DFT results

DFT (PBEsol) predicts that trigonal ordered InP₀.₅As₀.₅ (space group P3m1, trigonal) (remark: doubtful: the gap is so narrow that the bands may be crossed or inverted) has a calculated smallest direct gap of 0.069 eV.
DFT (PBE) predicts that cubic lanthanum hexaboride (space group Pm3̄m, cubic) has a density of states at the Fermi level of 0.131 states/eV per atom.